First-principles data

With rVV10, we obtain for Sr2CdO3 (space group #71) a mean electron effective mass of 0.31 m_e.

Calculations on Zr2FePtSbAs (space group Cc) with DFT (PBEsol) (remark: doubtful) yield a mean electron effective mass of 1.72 m_e.

With DFT (PBEsol), we obtain for CaY2O4 (space group #63) a mean electron effective mass of 0.81 m_e.

Calculations on Ga4AlP3As2 (space group #160) with DFT (PBEsol) (remark: doubtful) yield a mean electron effective mass of 0.15 m_e.

With DFT (PBEsol), we obtain for Zn2Si2PSbAs2 (space group C2) a mean electron effective mass of 0.15 m_e.

With r2SCAN+rVV10, we obtain for Mg2AgGaSe4 (space group #121) a mean electron effective mass of 0.17 m_e.

Calculations on Cu2CdIn2Se5 (space group #8) with HSE06 hybrid DFT yield a mean electron effective mass of 0.08 m_e.

With r2SCAN meta-GGA, we obtain for LaTl5Te4 (space group C2/m) a mean electron effective mass of 0.43 m_e.

Calculations on ThTlAuSeS2 (space group #63) with WC (remark: doubtful) yield a mean electron effective mass of 0.50 m_e.

With r2SCAN+rVV10, we obtain for a sheet of TiSnPtS6 (space group Cm) (2 layers) (remark: doubtful) a mean electron effective mass of 0.63 m_e.

Calculations on BaYCuSe3 (space group #11) with MS-PBEl yield a mean electron effective mass of 0.54 m_e.

With DFT (PBEsol), we obtain for BaScCuSe3 (space group Cmcm) a mean electron effective mass of 0.67 m_e.

With r2SCAN+D3(BJ), we obtain for LuClBr2 (space group #12) (remark: doubtful) a mean electron effective mass of 1.16 m_e.

With rev-vdW-DF2, we obtain for SrCaMgP2 (space group Cmc21) a mean electron effective mass of 0.33 m_e.

With rVV10, we obtain for an ultrathin sheet of HfPt2S3Se3 (space group #8) (2 layers thick) a mean electron effective mass of 0.89 m_e.

Calculations on Ge3As2P (space group #12) with r2SCAN+D3(BJ) (remark: doubtful) yield a mean electron effective mass of 0.40 m_e.